{"formula": "rutile-type RuO₂", "case": "double counting: following, bands: r2scan, kelvin: 600", "xc": "r2SCAN+DMFT at 600 K", "relative DMFT spectral weight of the magnetic ions at the poorer gap edge (taken as 0 for no gap or a gap set by a wide band) [%]": 0.00}
{"formula": "MnP-type NiGe", "xc": "r2SCAN", "formation energy [eV/atom]": -0.3}
{"formula": "rhombohedral Sr₄NiO₅", "sg": "R-3m", "xc": "r2SCAN+U", "volumetric mass density [g/cm3]": 5.34, "energy above the lowest-energy combination of other phases [meV/atom]": 109}
{"formula": "rhombohedral FeCr₃O₆", "sg": "R3", "xc": "r2SCAN+U", "magnetic moment per atom [Bohr magnetons per atom]": 0.4}
{"formula": "monoclinic Ca₂HfRuO₆", "sg": "Cc", "xc": "r2SCAN", "mean atomic volume [Å³/atom]": 12}
{"formula": "triclinic Hg₂MnF₆", "sg": "P-1", "xc": "r2SCAN+U+rVV10", "mean atomic volume [Å³/atom]": 14}
{"formula": "monoclinic NbNi₂As₃", "sg": "C2/m", "xc": "r2SCAN+rVV10", "volumetric mass density [g/cm3]": 7.76, "energy above the lowest-energy combination of other phases [meV/atom]": 124, "cohesive energy E_c [eV/atom]": 4.66, "DOS(E_F) [per eV per atom]": 0.54}
{"formula": "Lu2NiO5", "sg": "C2/m", "xc": "r2SCAN+U", "remark": "the magnetic order is undecided", "maximum atomic magnetic moment μ_max [μB]": 1.80, "μ_0M [T]": 0.00}
{"formula": "Ba3Sr4Hf6V2As2O17", "sg": "I4/mmm", "xc": "r2SCAN", "magnetic moment per atom [Bohr magnetons per atom]": 0.0}
{"formula": "orthorhombic Be₂CON₂", "sg": "Cmc2₁", "xc": "r2SCAN+rVV10", "formation energy [eV/atom]": -1.3}
{"formula": "tetragonal Fe₂Rh₃BeAl₄", "sg": "P4/mmm", "xc": "r2SCAN", "G-modulus [GPa]": 93, "Young's modulus [GPa]": 238}
{"formula": "monoclinic CaTi₅Ag", "sg": "C2/m", "xc": "r2SCAN", "mean atomic volume [Å³/atom]": 20}